Simulation summary

RuVCl6 (P31m) by r2SCAN+U+rVV10 → magnetisation 0.063 T
VCoRuIr (Pmmm) by r2SCAN meta-GGA → sizes of spin moments (with spin-orbit coupling, Co) 1.24 μB
ordered Hf0.5Ti0.5PdSn (Pm) by r2SCAN meta-GGA → calculated band gap 0.52 eV
Rb2CaBe2S4 (C2/m) by HSE06 hybrid DFT → calculated band gap 3.94 eV
Sr5Ga2Al3Sn (P-6m2) by r2SCAN meta-GGA → unscreened plasma energy of free electrons 2.39 eV, least unscreened plasma energy over polarisations 2.15 eV, lowest plasmon 11.55 eV, sunlight absorbed by an opaque piece 48 %, daylight through a 10 nm film 24 %, width of hyperbolic range 0.00 eV
ScMo2 (P63/mmc) by r2SCAN meta-GGA → shear modulus 46.8 GPa, Young's modulus 128 GPa, Poisson ratio 0.37, density 7.25 g/cm³, hydrostatic bulk modulus 165 GPa, universal anisotropy index 0.21
Ag5AuSn2 (Pbam) by r2SCAN meta-GGA → resistivity times mean free path along worst axis 11.9 ×10⁻¹⁶ Ω m²
Nb3SBr7 (P3m1) by r2SCAN+rVV10 → electrons per atom (filled shells, Nb 4d) 4.0, band centre from the valence band top (filled shells, Nb 4d) -2.53 eV, electrons per atom (filled shells, S 3p) 4.3, band centre from the valence band top (filled shells, S 3p) -3.12 eV, electrons per atom (filled shells, Br 4p) 5.2, band centre from the valence band top (filled shells, Br 4p) -3.49 eV
Cs2KLuSb2 (Ibam) by r2SCAN + SOC → valence spin splitting 0.00 meV, valence spin splitting coefficient α 0.00 eV Å, conduction spin splitting 0.00 meV, conduction spin splitting coefficient α 0.00 eV Å
Cu2PS5 (P1) by r2SCAN+rVV10 shifted to the HSE06 gap → refractive index at 589 nm (at 23° from c) 1.07, refractive index at 589 nm (at 27° from b) 1.93, refractive index at 589 nm (at 62° from a) 2.07
Au2MnSn (P4/mmm) by r2SCAN meta-GGA → states at Fermi level with spin-orbit coupling 0.30 per eV per atom
Ta4Rh5Ir4 (I4/m) by r2SCAN meta-GGA → states at the Fermi level per eV per atom of its element (Ta 5d) 0.44, states at the Fermi level per eV per atom of its element (Rh 4d) 0.58, states at the Fermi level per eV per atom of its element (Ir 5d) 0.71
Rb3Ge2Br5Cl2 (I4/mmm) by r2SCAN+rVV10 → electron mass (in the ab plane) 0.16 m_e, electron mass (along c) 16 m_e
Ba3Hf2O7 (I4/mmm) by r2SCAN meta-GGA → energy above hull 0.0 meV/atom, cohesive energy 6.75 eV/atom, density 7.70 g/cm³, formation energy with spin-orbit coupling -3.519 eV/atom
CuTi2O5 (C2/c) by r2SCAN+U → electrons per atom (filled shells, Cu 3d) 9.2, band centre from the valence band top (filled shells, Cu 3d) -3.31 eV, electrons per atom (filled shells, Ti 3d) 1.9, band centre from the valence band top (filled shells, Ti 3d) -3.62 eV, electrons per atom (filled shells, O 2p) 5.0, band centre from the valence band top (filled shells, O 2p) -2.92 eV
ScZrMoO6 (P4_2nm) by r2SCAN+U → shear modulus 94.8 GPa, Young's modulus 247 GPa, Poisson ratio 0.30, density 5.03 g/cm³, hydrostatic bulk modulus 210 GPa, universal anisotropy index 1.3
KTlCdSe2 (C2/m) by r2SCAN+rVV10 → nearest neighbours (Cd–Se) 2.66 Å, nearest neighbours (Tl–Se) 3.02 Å, nearest neighbours (K–Se) 3.28 Å
Rb2Be2Si2O7 (Pnn2) by r2SCAN meta-GGA → electron density of states mass 0.50 m_e, effective density of conduction states at 300 K 8.9e+18 per cm³, distance to the next conduction band 1.45 eV, hole mass 4.0 m_e, hole density of states mass 3.8 m_e, effective density of valence states at 300 K 1.9e+20 per cm³
Sc3Ni4Sn2Si2 (Immm) by r2SCAN meta-GGA → unscreened plasma energy of free electrons 2.67 eV, least unscreened plasma energy over polarisations 2.24 eV, lowest plasmon 16.56 eV, sunlight absorbed by an opaque piece 49 %, daylight through a 10 nm film 21 %, width of hyperbolic range 0.00 eV
Co2IrNb4Se12 (C2/m), 193Ir Mössbauer spectrum by r2SCAN+rVV10 → isomer shift against Ir metal (Ir) -0.94 mm/s
PtAuAl2 (P4mm) by r2SCAN meta-GGA → resistivity times mean free path along worst axis 14.9 ×10⁻¹⁶ Ω m²
SrMn2B6 (Immm) by r2SCAN meta-GGA → quadrupole coupling size (Mn) 14.6 MHz, highest NQR line (Mn) 4.22 MHz
CsPbNpCl6 (Imma) by r2SCAN+U → calculated band gap 2.78 eV
C5H15Cl2NPW (P-1) by r2SCAN+rVV10 → energy above hull 82 meV/atom, cohesive energy 4.04 eV/atom, density 2.35 g/cm³, formation energy with spin-orbit coupling -0.317 eV/atom
Na3SmDy2S6 (C2/m) by r2SCAN meta-GGA → electron mass (along a) 0.49 m_e, electron mass (along b) 0.49 m_e, electron mass (normal to the ab plane) 0.71 m_e
ThHSI (R3m) by r2SCAN+rVV10 shifted to the HSE06 gap → onset of direct absorption at 1 per μm 4.27 eV, calculated onset above band gap 0.17 eV, onset of direct absorption at 10 per μm 4.38 eV, direct absorption at 589 nm 0.00 per μm, efficiency of an ideal solar cell 0.5 μm thick by direct absorption 0.0 %
CrAu12Zn3 (P4/mmm) by r2SCAN meta-GGA → electrons per atom (filled shells, Cr 3d) 5.0, band centre from the Fermi level (filled shells, Cr 3d) -1.46 eV, electrons per atom (filled shells, Au 5d) 9.8, band centre from the Fermi level (filled shells, Au 5d) -4.75 eV, electrons per atom (filled shells, Zn 3d) 10, band centre from the Fermi level (filled shells, Zn 3d) -7.85 eV
KBi2SbO6 (R3) by r2SCAN meta-GGA → hole mass (in the ab plane) 3.6 m_e, hole mass (along c) 2.5 m_e
Tl2B4O7 (P-1) by r2SCAN + SOC → valence spin splitting 0.00 meV, valence spin splitting coefficient α 0.00 eV Å, conduction spin splitting 0.00 meV, conduction spin splitting coefficient α 0.00 eV Å
Li3ErSb2 (P-3m1) by r2SCAN meta-GGA → reflectance (450 nm) 37 %, reflectance (550 nm) 43 %, reflectance (633 nm) 45 %, reflectance (650 nm) 45 %
Nb2FeCo9 (P4/mmm) by r2SCAN meta-GGA → electrons per atom (filled shells, Nb 4d) 4.4, band centre from the Fermi level (filled shells, Nb 4d) -3.35 eV, electrons per atom (filled shells, Fe 3d) 6.7, band centre from the Fermi level (filled shells, Fe 3d) -3.04 eV, electrons per atom (filled shells, Co 3d) 7.8, band centre from the Fermi level (filled shells, Co 3d) -2.35 eV
Ag2CuGaS4 (I-4) by r2SCAN meta-GGA → states at the Fermi level 0.81 per eV per atom